Calculations on CuYSe2 in C2/m with r²SCAN yield an electron Frohlich coupling of 1.21, an electron polaron binding of 33 meV, an electron polaron mass of 1.2 m_e, a hole Frohlich coupling of 0.951, a hole polaron binding of 26 meV and a hole polaron mass of 0.68 m_e.

With r²SCAN, we obtain for CsAlO2 (caesium aluminate) in Fd-3m an electron Frohlich coupling of 2.90, an electron polaron binding of 112 meV, an electron polaron mass of 0.64 m_e, a hole Frohlich coupling of 7.35 and a mean longitudinal polar phonon of 37 meV.